crystal & space group & system & functional & remark & result \\
\hline
Zn2AlNO2 & Cmc21, no. 36 & - & DFT (PBEsol) & - & mean atomic volume 11.3 A^3/atom \\
Sn4P5N3 & R3, no. 146 & - & hybrid DFT (HSE06) & doubtful: the smearing may have much effect on the result & calculated Eg 0.00 eV \\
ScMg3AlO6 & R3m, no. 160 & - & DFT (PBEsol) & - & elastic-constant Debye temperature TD 649.5 K \\
In2AlPAs2 & Cm, no. 8 & - & rev-vdW-DF2 & - & electron effective mass m* 0.04 m_0 \\
MgLu3N & Pm-3m, no. 221 & - & WC & - & DOS near EF (about ±0.2 eV) 1.080 states/eV per atom \\
ordered CdS0.2Se0.2Te0.6 & R3m, no. 160 & uniaxial [0001] strain of -0.8% & Stillinger-Weber (force field) & - & strain energy Es 0.445 meV/atom; uniaxial stress (+ tensile, − compressive) -0.578 GPa \\
NbAlW10 & P-1, no. 2 & - & DFT (PBEsol) & without LO-TO splitting & maximum zone-center phonon frequency (no LO-TO splitting) 318 1/cm \\
Al2NP & Cm & -3% uniaxial strain along [100] & hybrid DFT (HSE06) & - & calculated Eg 0.95 eV \\
NaScCdCl6 & P3, no. 143 & - & BLYP & - & calculated Eg 2.43 eV \\
ordered GaP0.75Sb0.25 & Amm2, no. 38 & - & MN15 & - & calculated direct gap Eg,dir 2.410 eV \\
W2CrS4Se2 & P3m1, no. 156 & - & TASK & - & calculated direct gap Eg,dir 0.864 eV \\
ordered Mg0.75Cd0.25Te & P-43m, no. 215 & - & PET-OMat-S+D3(BJ) (machine-learned potential) & without LO-TO splitting & maximum zone-center phonon frequency (no LO-TO splitting) 272 1/cm \\
BeZnS2 & P3m1 & - & DFT (PBEsol) & - & calculated direct gap Eg,dir 3.152 eV \\
LaYMo2N6 & Pm & - & hybrid DFT (HSE06) & - & calculated Eg 2.24 eV \\
Pt6CdAg3 & Pm & +1.5% biaxial strain in the (010) plane & HSE12s & - & mean atomic volume 16.3 A^3/atom \\
AgNiZn2 & P4/mmm, no. 123 & - & DFT (PBEsol) & - & DOS near EF (about ±0.2 eV) 0.446 states/eV per atom; average Fermi velocity 6.457 10⁵ m/s; Voigt–Reuss–Hill shear modulus 41.22 GPa; aggregate Young's modulus Y (VRH) 112.6 GPa; elastic stiffness c11 180.1 GPa; elastic stiffness c12 103.8 GPa \\
ordered GaP0.25As0.25Sb0.5 & Pmm2, no. 25 & - & SevenNet-0+D3(BJ) (machine-learned potential) & - & mean atomic volume 24.7 A^3/atom \\
Zn3S2Se & P31m & - & hybrid DFT (HSE06) & - & calculated Eg 2.99 eV \\
PbHgSSe & P3m1, no. 156 & - & DFT (r2SCAN) & - & mean atomic volume 28.6 A^3/atom \\
Ta3RuCd2 & P4/mmm, no. 123 & - & r²SCAN+D3(BJ) & - & formation energy from the elements 0.11 eV atom⁻¹ \\
ordered InAl0.75Ga0.25O3 & P-1, no. 2 & - & DFT (PBEsol) & - & calculated Eg 2.33 eV \\
Au2Ga2Te3Se & C2 & -1.2% biaxial strain in the (001) plane & DFT (r2SCAN) & - & strain energy Es 1.922 meV/atom; mean biaxial stress (tension positive) -0.903 GPa \\
Mg2ScAl3O8 & R-3m, no. 166 & - & DFT (PBEsol) & - & mean atomic volume 10.1 A^3/atom \\
La2Ta3NbIr4 & C222 & - & MACE-MPA-0 (machine-learned potential) & - & Voigt–Reuss–Hill shear modulus 42.67 GPa; aggregate Young's modulus Y (VRH) 116.1 GPa; maximum phonon frequency at Γ (simulation cell) 206.6 1/cm; mixing enthalpy with respect to I4/mmm LaTa2Ir2 and I4/mmm LaNb2Ir2 0.713 meV/atom; isotropic Poisson ratio (VRH) 0.361; polycrystalline longitudinal sound velocity 3.889 km s⁻¹ \\